Computed values

Al4N3P (space group Pm), -1.5% biaxial strain in the (001) plane | HISS | volume per atom 12.0 Å³ per atom
Bi₃SbO₂Te₄ (space group Cm) | r2SCAN | theoretical lowest direct bandgap 1.083 eV
PdNi₂Al (space group P4/mmm), -1.5% [001] uniaxial strain, lateral dimensions fixed | PBEsol+DMFT | largest persistent d-electron local moment in the paramagnet 0.219 Bohr magnetons | maximum instantaneous local moment of a d shell 1.004 Bohr magnetons | mass enhancement m*/m 1.818
Mn₂RhB₂ (space group Cmmm) | mBEEF | volume per atom 9.9 Å³ per atom
L11 PdAg (space group R-3m) | BEEF-vdW | (ρλ)_ab 8.772 10⁻¹⁶ Ω m² | ρ0 × λ (∥ c) 14.06 10⁻¹⁶ Ω m²
Ga₂Al₂PSb₃ (space group P3m1) | PET-MAD-S 1.6 (machine-learned potential) | incompressibility 57 GPa
CuC2N2S2 (space group C2/m) | r2SCAN+rVV10 | Cu-site bond length averaged over the 2 nearest neighbours 1.863 Å
normal spinel magnesium aluminate, +2.4% [111] uniaxial strain, lateral dimensions fixed | LMBJ | theoretical lowest direct bandgap 7.397 eV